{"formula": "MoPt2-type VPt2", "xc": "r2SCAN", "rms displacement along one axis at 298 K (V) [Å]": 0.065, "rms displacement along one axis at 298 K (Pt) [Å]": 0.059}